Calculated properties

Mg2ScAl (P4/mmm); DFT-r2SCAN; ΔE_f: -0.21 eV atom⁻¹
Ge3S2Se4 (P3m1); rVV10; stiffness matrix element C33: 33.85 GPa; stiffness matrix element C44: 8.06 GPa; Poisson's ratio (Hill): 0.314
CsTlCaBrI3 (Imm2); DFT-r2SCAN; lowest zone-center optical phonon frequency (negative if imaginary): -30.86 1/cm
cobalt silicide (Co4Si) (I4/m), -0.5% [001] uniaxial strain; DFT-r2SCAN; unit-cell parameter a: 5.495 Å; unit cell dimension c: 3.578 Å; crystal density: 8.109 g cm⁻³; mean NN distance: 2.438 Å; minimum distance from Co to its nearest neighbors: 2.438 Å; longest Co–X distance (X = first-shell neighbor): 2.507 Å